Q: What does LAK give for trigonal PbSi2Sn in P3m1, No. 156?
A: The ΔE_mix vs. P3m1 SnSi3 and P3m1 SnPb3 is 201.2 meV/atom.